| crystal | symmetry | theory | remark | result |
|---|---|---|---|---|
| ZnAl3 | C2/m, monoclinic | DFT (PBEsol) | - | softest optical mode frequency at q = 0 (negative if unstable) 84.97 cm^-1 |
| CaZnPH | R-3m, rhombohedral | DFT (PBEsol) | - | softest optical mode frequency at q = 0 (negative if unstable) 96.00 cm^-1; mean high-frequency relative permittivity 8.883; orientationally averaged refractive index in the long-wavelength limit 2.981 |
| SrIr2In2 | I4/mmm, tetragonal | DFT (PBEsol) | - | softest optical mode frequency at q = 0 (negative if unstable) 75.47 cm^-1 |
| LaTiNi2Ge2 | P-3m1 | DFT (PBEsol) | - | softest optical mode frequency at q = 0 (negative if unstable) 111.5 cm^-1 |
| YZr4Ru5 | P4/mmm, tetragonal | DFT (PBEsol) | - | softest optical mode frequency at q = 0 (negative if unstable) 51.20 cm^-1 |
| CrPd8 | I4/mmm | DFT (PBEsol) | not the ground state | softest optical mode frequency at q = 0 (negative if unstable) 114.5 cm^-1 |
| YWN3 | C2/m | SevenNet-0 (machine-learned potential) | doubtful: it relaxed to a cell whose proportions differ from the given one's by over 8% | softest optical mode frequency at q = 0 (negative if unstable) 69.91 cm^-1 |
| MgLa3Al2 | P4/mmm, tetragonal | PET-MAD-S 1.6 (machine-learned potential) | - | softest optical mode frequency at q = 0 (negative if unstable) 58.42 cm^-1 |
| LaBrI2 | Cmcm, orthorhombic | MACE-MPA-0+D3(BJ) (machine-learned potential) | - | softest optical mode frequency at q = 0 (negative if unstable) 43.52 cm^-1 |
| Y2Pd6Sb3 | P-62m, hexagonal | DFT (PBEsol) | - | softest optical mode frequency at q = 0 (negative if unstable) 61.15 cm^-1 |
| PtCu4 | I4/m, tetragonal | PET-OMAD-S (machine-learned potential) | - | softest optical mode frequency at q = 0 (negative if unstable) 130.3 cm^-1 |
| FeRh2Co | I-4m2, tetragonal | DFT (PBEsol) | - | softest optical mode frequency at q = 0 (negative if unstable) 175.5 cm^-1 |